At the r2SCAN on HSE06 geometries level, a Cr_Ga center in monoclinic gallium oxide (charge +2, spin 1/2, on the Ga site with 4 O at a mean 1.84 Å, about Cs symmetry, nucleus: Cr with 4 O at 1.67 to 1.71 Å, part of the defect and with the most spin) (remark: transition-metal guests' couplings missed their lab check; the orbital term is left out, and may be large; in a test radical the isotropic part was over 25% off the all-electron value) shows an A_iso(⁵³Cr) of 11.4 MHz and an axial part (A∥ − A_iso)/2 of the ⁵³Cr hyperfine tensor of -19.7 MHz.

At the r2SCAN meta-GGA level, hexagonal aluminum nitride [P63mc, No. 186] (B4 structure, tensile axis ∥ [10-10], uniaxial stress state) shows a volumetric strain at a tensile strain of 1% of 0.5 %, a volumetric strain at a tensile strain of 2.5% of 1.3 %, a volumetric strain at a tensile strain of 5% of 2.6 %, a volumetric strain at a tensile strain of 7.5% of 3.9 %, a volumetric strain at a tensile strain of 10% of 5.1 % and a volumetric strain at a tensile strain of 12.5% of 6.2 %.